yttrium and gadolinium co-doped monoclinic Hf0.5Zr0.5O2 (P21/c) on 6.25% and 6.25% of cation sites respectively, with 3.12% of O sites vacant for charge compensation, zero stress, one Hf14Zr14Y2Gd2O62 special quasirandom structure (SQS) by r2SCAN meta-GGA (remark: not checked against measurements) => short lattice constant of the pseudocubic cell 5.181 Å, length of the middle pseudocubic axis 5.229 Å, longest pseudocubic lattice parameter 5.339 Å
hydroxylated (0001) surface of α-Al2O3 with a bridging OH density of 15.3 nm⁻², reaction O-H* + Ta(NMe2)5 → O-Ta(NMe2)4* + HNMe2 (first ligand exchange), surface supercell of 1.37 nm² by r2SCAN+rVV10 (remark: not checked against measurements; includes a rearrangement after desorption; other bonds change too) => desorption energy E_des (gaseous product) -0.48 eV
Rh(C2H4)Cl2 adsorbed on Al/Rh-terminated RhAl(110) by RPBE//rev-vdW-DF2 (remark: the same calculation in rev-vdW-DF2 missed its lab check; some starts fell apart, so it may be short-lived) => formation energy w.r.t. Rh(s) + CH4(g) + HCl(g) + H2(g) 1.38 eV
α-cristobalite SiO2(101) slab with 4.9 Si-H terminations per nm² of surface, reaction SiMe3(NMe2) → SiMe3* + NMe2* (opening one of the surface's Si-O bonds; SiMe3(NMe2) = (dimethylamino)trimethylsilane), supercell area of 1.63 nm² by rev-vdW-DF2//r2SCAN+rVV10 (remark: not checked against measurements) => energy of the adsorbed products relative to the separated reactants 0.95 eV
bare Ge(100), with buckled dimers (p(2×2)), etch step (*Ge)2(*GeCl)GeCl → (*Ge)2GeCl2 + *Ge (Cl moving from its neighbour; once the site has reacted with 1 Cl2), 1.28 nm² cell by RPBE//r2SCAN+rVV10 (remark: r2SCAN+rVV10 missed its lab check on barriers; other bonds change too; the product isn't quite the equation's) => energy barrier for the back reaction 1.20 eV
clean (100) surface of TiN, reaction Zr(NMe2)4 → C8H23N4Zr* + H* (by C-H scission, on the surface's metal atoms; Zr(NMe2)4 = tetrakis(dimethylamido)zirconium) at a full inhibitor layer of acetic acid (bound by AcOH → C2H3O2* + ½ H2; 5.6 per nm²), 1.78 nm² supercell, gas pressure 10 Pa by transition-state theory on optB88-vdW//r2SCAN+rVV10 (remark: not checked against measurements; from a constrained structure, not a true saddle; its electronic state is in doubt; with estimated vibrations) => log k (base 10, k in s⁻¹) for the surface reaction from the adsorbed state at 250 °C -20.1
gaseous Rh(NH2), name: amidorhodium by r2SCAN-D4//ωB97X-D3(BJ) (remark: not checked against measurements; not a one-electron transition, so may not be a spectrum's first strong band) => anion VDE 0.96 eV
amorphous form of Ga2O3, Ga atom (bonded to 4 O; 2.65 Å from the defect) at interstitial H (charge +1; as a hydroxyl; nearest metals Ga at 2.4 Å, Ga at 2.5 Å, Ga at 2.6 Å, Ga at 2.6 Å and Ga at 2.7 Å) by HSE06 on r2SCAN geometries (remark: such values missed their lab check; a learned potential made the glass) => gallium-71 quadrupolar coupling C_Q 38.7 MHz
reactant complex of the gas-phase reaction Al(CH3CH(CH3)O)(CH3)2 + cyclo[NHSiH2NHSiH2] → Al(cyclo[NSiH2NHSiH2])(CH3CH(CH3)O)(CH3) + CH4, singlet; second reactant: a molecular model of a silazane ring of two Si; surface modeled: silicon nitride by ωB97X-D3(BJ) => net Hirshfeld charge on the first reactant moiety -0.25 e
HfN (hafnium mononitride) (space group Fm-3m, No. 225), randomly placed Ta atoms on Hf sites, 6% of Hf sites, equivalent to 2.9 per 100 total lattice sites by DFT (PBEsol) => typical nearest-neighbor distance d(Ta–Ta) 4.79 Å, typical distance d(Ta–Hf) to the closest Hf atom 3.13 Å, typical distance d(Ta–N) to the closest N atom 2.24 Å, typical nearest-neighbor distance d(Hf–Hf) 3.15 Å, typical distance d(Hf–N) to the closest N atom 2.23 Å, typical nearest-neighbor distance d(N–N) 3.15 Å
amorphous InGaZnO4 (cooled at 270 K/ps), H atom (neighbours Zn at 1.80 Å (which has 3 O), Ga at 1.84 Å (4 O), In at 2.13 Å (5 O); nearest O at 2.54 and 2.66 Å) at an O vacancy holding one H (charge +1; as H on metal; the missing O was bonded to 1 In, 1 Ga and 1 Zn; nearest metals Ga at 1.8 Å, Zn at 1.9 Å, In at 2.2 Å, Zn at 3.2 Å and Ga at 3.2 Å) by HSE06 on r2SCAN geometries (remark: such values missed their lab check, which had only other elements; a learned potential made the glass) => ²H quadrupolar coupling constant (C_Q) -0.039 MHz, η (EFG) 0.58
B2 Ta3 (space group P4/mbm, No. 127) by RPBE + Boltzmann transport (remark: the same calculation in r2SCAN missed its lab check) => electron-phonon resistivity at 295 K along [100] 12.0 uOhm cm, phonon-limited electrical resistivity along c at 295 K 7.08 uOhm cm, ρ_ph,avg at 295 K (average over directions) 9.76 uOhm cm
amorphous In-Ga-Zn-O (In:Ga:Zn = 3:1:2), O atom (neighbours Ga at 1.87 Å (which has 4 O), Zn at 1.97 Å (4 O), In at 2.13 Å (5 O)), undefected host, quenched structure no. 5 by r2SCAN meta-GGA (remark: not checked against measurements; a learned potential made the glass) => ΔE_B(O 1s, initial state) with respect to the pristine-film O average -0.15 eV
Ir(111) with one fcc-bound O atom per four top-layer Ir atoms (2×2 periodicity), Mo atom (bonded to 5 C and O, and to O of the surface) of intact adsorbed Mo(CO)6, θ = 0.98 nm⁻² by RPBE ΔSCF on r2SCAN+rVV10 geometries (remark: not checked against measurements; partly dissociated, with a bond stretched by over 18%; at best metastable, as a reacted form is lower; a bond of the surface opens; less sure for a transition metal in a compound) => Mo 3d5/2 binding energy plus the adsorbate-free surface's work function minus the 3d5/2 binding energy of Mo bonded to 6 C in gaseous molybdenum hexacarbonyl -1.12 eV
aqueous cleavage of the Sn-O bond of Sn(OH)3-OGa(OH)2(H2O) (a cluster model of an oxide of In, Ga, Zn or Sn, such as IGZO or ITO) by OH⁻, 1 M etchant, +3 explicit H2O, hydrolytic cleavage by ωB97M-V/SMD//B3LYP-D4 (remark: this method missed its lab check; includes the metal's uptake of water; the metal may hold too few waters; forms with a further bridge, which can be much lower, were left out) => ΔG_RC relative to isolated reactants (T = 25 °C) -119.3 kJ/mol, Gibbs free energy of activation for Sn–O bond cleavage at 25 °C relative to the separated reactants -73.3 kJ/mol, product-complex free energy at 25 °C, referenced to the free reactants -103.3 kJ/mol
gaseous V(SH)3⁻, quartet, anion of: tris(sulfanyl)vanadium by ωB97X-D3(BJ) => centre-to-ligand V–S distance 2.369 Å, minimum bond angle θ(S–V–S) 119 deg, max. bond angle S-V-S 121 deg
interstitial C at the Σ = 51 asymmetric grain boundary (1 -4 0)/(-10 -2 7) (48.9°) in bcc-Mo, MLIP stability rank 37/123 (rank 1 most stable), solute coverage 0.81 atoms/nm² by PBEsol + Landauer transport (remark: the same calculation in r2SCAN missed its lab check on pure metals' clean boundaries; the solute changed the boundary's structure) => ΔRA relative to the clean boundary -0.051 fΩ m², RA product 0.931 fΩ m², mean probability of electron backscattering into the (1 -4 0) grain for incidence from that grain 55.0 %, mean probability of electron backscattering into the (-10 -2 7) grain for incidence from that grain 52.7 %, Landauer conductance per unit area 0.5783 ×10¹⁵ S/m²
wurtzite Zn0.67Mg0.33O doped with Sn (2.08% of cation sites), charge-compensated by cation vacancies (2.08% of cation sites), zero stress, one Zn30Mg16SnO48 special quasirandom structure (SQS) by HSE06 hybrid DFT (remark: not checked against measurements) => lattice constant a 3.275 Å, lattice constant c 5.146 Å
dangling O bond (O bonded to only one Hf) near the amorphous HfO2/single-layer WSe2 interface, in the amorphous HfO2, 1.3 Å away from interface 1 by TASK (remark: one site in one model; the same calculation in HSE06 missed its lab check) => effective Hubbard correlation energy U of the defect at charge 0 -0.63 eV
Hg2 Pt1 (space group P4/mmm, No. 123), r2SCAN-relaxed structure by LAK + Boltzmann transport with a constant mean free path (remark: the same calculation in r2SCAN missed its lab check; the lattice has imaginary phonons at 295 K in one or more functionals; the mean Hall coefficient's sign depends on the scattering that is assumed) => ordinary R_H at 295 K (H ∥ a, low-field limit, negative if electron-like) -0.460 ×10⁻¹⁰ m³/C, ordinary part of the weak-field Hall coefficient at 295 K for H//c (R_H < 0 if electron-like) 0.463 ×10⁻¹⁰ m³/C, direction-averaged initial slope dρ_H/dB of the ordinary Hall resistivity at 295 K (negative if electron-like) -0.152 ×10⁻¹⁰ m³/C
first transition state in the aqueous cleavage of the Si-O bond of Si(OH)3-OSn(OH)3 (a cluster model of a silicate of Sn) by water, 3 further explicit waters, in pure water, associative path; at this point: Si-O forms and H transfer by B3LYP-D4/C-PCM => Si(central)–O(leaving) bond length 1.715 Å, imaginary frequency (absolute value) 555 cm⁻¹, Si···O distance for the bond being formed 1.854 Å, angle between the incoming and leaving groups at the reaction center 85 deg
amorphous Si3N4 surface with 4.3 NH2 nm⁻² and 4.3 NH nm⁻², reaction N-H* + MoO2Br2 → N-MoO2Br* + HBr at a full inhibitor layer of acetylacetone (enol) (bound by Hacac + NH2* → C5H7O2* + NH3; 3.4 per nm²), supercell area of 1.16 nm² by rev-vdW-DF2//r2SCAN+rVV10 (remark: not checked against measurements; its edge-sharing tetrahedra may be unusually reactive; one patch of a glass that a learned potential made; other bonds change too; the separated products may be too high; the slab has a lower form) => ΔE_r for non-interacting reactants going to non-interacting products 1.05 eV
fcc Cu Σ59(7-13)/[11-2] symmetric tilt boundary by r2SCAN meta-GGA (remark: not checked against measurements) => work of separation of the interface 2.79 J m⁻²
isolated neutral Cl–As atom pair, lowest-energy electronic solution found, classical scattering integral over the repulsive part of the pair potential, energy as E_CM by scalar-relativistic MP2 (remark: not checked against measurements) => cross section for momentum transfer at an energy of 100 eV 3.68 Å², cross section for momentum transfer at an energy of 300 eV 2.13 Å², cross section for momentum transfer at an energy of 1000 eV 1.06 Å²
gas-phase ligand exchange between Rh(CH2CHCH2)(CO)2 and AlCl3 to form RhCl(CO)2 and Al(CH2CHCH2)Cl2 by transition-state theory with Eckart tunneling on PBE0-D3(BJ)//ωB97X-D3(BJ) (remark: not checked against measurements; in ωB97M-V at 300 °C it's limited by the products' separation, so only an upper bound; overstated, as the saddle lies below the reactants) => log10 k at 100 °C (high-pressure limit, k in cm³ molecule⁻¹ s⁻¹) -30.1, log10 k at 200 °C (high-pressure limit, k in cm³ molecule⁻¹ s⁻¹) -25.4, log10 k at 300 °C (high-pressure limit, k in cm³ molecule⁻¹ s⁻¹) -22.3, log10 k at 400 °C (high-pressure limit, k in cm³ molecule⁻¹ s⁻¹) -20.1
an isolated pair of neutral Mg and Ge atoms, lowest electronic state found, relative to the separate atoms by scalar-relativistic Hartree-Fock (remark: not checked against measurements) => pair interaction energy at an interatomic distance of 1.8 Å 3.648 eV, pair interaction energy at an interatomic distance of 2 Å 1.227 eV, pair interaction energy at an interatomic distance of 2.2 Å 0.018 eV, pair interaction energy at an interatomic distance of 2.4 Å -0.503 eV
amorphous In-Ga mixed oxide with a molar In-to-Ga ratio of 1:2, In atom (bonded to 6 O at 2.07 to 2.23 Å), undefected host, quenched structure no. 2 by r2SCAN with semicore states (remark: such values missed their lab check, which had only other elements; a learned potential made the glass) => ¹¹⁵In C_Q 154 MHz
an isolated pair of neutral Ti and Br atoms, lowest electronic state found, relative to the separate atoms by scalar-relativistic PBE0 (remark: not checked against measurements) => pair interaction energy at an interatomic distance of 0.25 Å 8266.5 eV, pair interaction energy at an interatomic distance of 0.3 Å 5396.8 eV, pair interaction energy at an interatomic distance of 0.35 Å 3738.0 eV, pair interaction energy at an interatomic distance of 0.4 Å 2611.3 eV, pair interaction energy at an interatomic distance of 0.45 Å 1826.0 eV, pair interaction energy at an interatomic distance of 0.5 Å 1315.5 eV
O vacancy with added 2 H near the interface of orthorhombic Hf0.5Zr0.5O2(100) on amorphous SiO2, 0.7 Å beyond interface 1, inside orthorhombic Hf0.5Zr0.5O2 by HISS (remark: one site in one model; a metastable level in HSE06; the passivant doesn't stay bonded at the defect; its depth differs with its charge; the same calculation in HSE06 missed its lab check) => ε(+4/+3) − E_VBM (orthorhombic Hf0.5Zr0.5O2) 4.31 eV, ε(+3/+2) − E_VBM (orthorhombic Hf0.5Zr0.5O2) 2.16 eV
the reaction cyclo[CH(SiH)CHCHCHCH]* → (Cp)* + SiH* on Si-terminated CoSi2(111) by harmonic transition-state theory on r2SCAN+rVV10//rev-vdW-DF2 (remark: the same calculation in rev-vdW-DF2 missed its lab check on barriers; the barrier may be too low, as DFT didn't follow the whole path) => log10 of the rate constant of the forward reaction in s⁻¹ at 200 °C 3.4, log10 of the rate constant of the forward reaction in s⁻¹ at 300 °C 4.9, log10 of the rate constant of the forward reaction in s⁻¹ at 400 °C 5.9, log10 of the site-normalized backward rate constant in s⁻¹ at unit coverages, 300 °C 2.3
the reaction SiF* → F* + Si* on Mo/Si-terminated tetragonal MoSi2(110) by harmonic transition-state theory on RPBE//rev-vdW-DF2 => log10 of the rate constant of the forward reaction in s⁻¹ at 200 °C 3.4, log10 of the rate constant of the forward reaction in s⁻¹ at 300 °C 5.0, log10 of the rate constant of the forward reaction in s⁻¹ at 400 °C 6.1, log10 of the site-normalized backward rate constant in s⁻¹ at unit coverages, 300 °C 7.2
isolated neutral Zn–Ga atom pair, lowest-energy electronic solution found, classical scattering integral over the repulsive part of the pair potential, energy as E_CM by scalar-relativistic ωB97M-V (remark: not checked against measurements) => cross section for momentum transfer at an energy of 100 eV 3.64 Å², cross section for momentum transfer at an energy of 300 eV 2.32 Å², cross section for momentum transfer at an energy of 1000 eV 1.25 Å², cross section for momentum transfer at an energy of 3000 eV 0.631 Å²